First-principles data

amorphous SiO2 with 4.1 OH per nm², band of the symmetric Si-O stretch of O bonded to Mo and Si (mixed with the Si-O stretch of O bonded to Mo and Si; Mo-O stretch of O bonded to Mo and Si; one mode per cell) at the reacting site after the step O-H* + (O)2MoCl3* → (O)3MoCl2* + HCl (earlier: MoCl5 binds at O-H and loses Cl as HCl, then the grafted group loses Cl as HCl to another O-H), 1.5 nm² cell | rev-vdW-DF2 (remark: not checked against measurements; one small patch, and a learned potential made the glass; the product may have lower forms) | absolute IR intensity A per cell (E-field perpendicular to the surface) 270 km/mol
Si(001)-(2×1) surface terminated with hydrogen except at the reaction site, band of the rock of SiH3 bonded to Ge (2 modes per cell) at the reacting site after the step SiH3CH3(g) → SiH3* + CH3* (at neighbouring atoms of two dimers in one row (bare Ge and bare Ge)), cell area 2.4 nm² | r2SCAN+rVV10 (remark: not checked against measurements; the product may have lower forms) | absolute IR intensity A per cell (E-field perpendicular to the surface) 0.9 km/mol
β-Si3N4(0001) with 6.0 NH2 and 6.0 NH per nm², band of the N-H stretch of weakly hydrogen-bonded NH bonded to two Si (one mode per cell) at the reacting site after the step N-H* + Hf(OMe)4 → N-Hf(OMe)3* + MeOH, 1.5 nm² cell | DFT-PBEsol (remark: not checked against measurements; the product may have lower forms; rough, from few k-points) | absolute IR intensity A per cell (E ∥ surface, both directions summed) 79 km/mol